r2SCAN+rVV10 gives rhombohedral Cs3Rb3CdI8 in #166 a formation energy of -1.50 eV atom⁻¹.
r2SCAN shifted to the HSE06 gap predicts that triclinic Cu3TaNbO8 in #1 has a refractive index (589 nm, 32° from c) of 2.06, a refractive index at 589 nm for light polarized at 50° to a of 2.26 and a refractive index at 589 nm in a direction 17° from the b axis of 2.29.
r2SCAN predicts that monoclinic Ce2TiReN6 in #14 has a calculated band-gap energy of 0.00 eV.
r2SCAN+U shifted to the HSE06 gap predicts that monoclinic Cs2VOF4·H2O in #15 has a RI (long-wavelength limit) of 1.57, an electronic dielectric constant of 2.46, a refractive index at 589 nm of 1.58, a long-wavelength refractive-index anisotropy of 0.122, a birefringence value (Δn) at λ = 589 nm of 0.131 and an Abbe number (ν_d) of 62.
r2SCAN predicts that tetragonal TiTaMo6 in #123 has a shear modulus G of 93.8 GPa, a Young's modulus E of 249 GPa, a ν of 0.33, a theoretical density of 10.5 g/cc, an incompressibility K of 244 GPa and an elastic anisotropy (universal index) of 0.44.
r2SCAN predicts that tetragonal ordered Ba1.5Sr0.5AmIrO6 in #81 has a ρλ product along the least favorable axis of 75.4 ×10⁻¹⁶ Ω m² and a transport spin polarisation of 100 %.
r2SCAN predicts that rhombohedral Cs2InW3O12 in #166 has a magnetization of 0.041 T and an electron spin polarisation at ε_F of -99 %.
r2SCAN predicts that rhombohedral Mg3Ag4 in #148 has a formation energy of -0.17 eV atom⁻¹.
r2SCAN+rVV10 predicts that NaHS4 in P-1 has a formation energy of -0.34 eV atom⁻¹.
r2SCAN+SOC gives orthorhombic Ba2ZnSnS5 in #36 a bandgap (r2SCAN, SOC included) of 0.93 eV.
r2SCAN+rVV10 predicts that monoclinic La6Bi3SbSe2 in #12 has an intraband plasma frequency of 3.15 eV, an rms band velocity at the Fermi level of 5.86 ×10⁵ m/s, a ρ_0λ product of 29.3 ×10⁻¹⁶ Ω m², a lowest plasma frequency ω_p of 3.04 eV, a max. plasma freq. of 3.21 eV and a product of bulk resistivity and mean free path (ρ_0λ) along the optimal axis of 28.3 ×10⁻¹⁶ Ω m².
r2SCAN+rVV10 predicts that C7H5LaO7S in P-1 has a hole effective mass at 12° from [1−1−1] of 5.9 m_e, a hole effective mass at 17° from [111] of 10 m_e and a hole effective mass at 16° from [01−1] of 31 m_e.
HSE06 predicts that trigonal TlSrMoF6 in #163 has a calculated direct band gap of 4.09 eV.
r2SCAN gives orthorhombic LaIr2AlB in #63 a mean net atomic charge of La from Bader analysis of 1.64 e, a mean net atomic charge of Ir from Bader analysis of -1.84 e, a mean net atomic charge of Al from Bader analysis of 1.93 e and a mean net atomic charge of B from Bader analysis of 0.12 e.
r2SCAN+rVV10 gives monoclinic Ag3TeSe2 in #11 a Te-site V_zz of 58.3 ×10²¹ V/m² and a tellurium electric field gradient (EFG) asymmetry parameter of 0.04.
r2SCAN+rVV10 shifted to the HSE06 gap gives monoclinic Ba2(H2PO3)2(C2O4) in #15 a n_b(589 nm) of 1.60, a refractive index (589 nm, 9° from c) of 1.68 and a 589 nm index of refraction with vibration direction approximately normal to (100) of 1.71.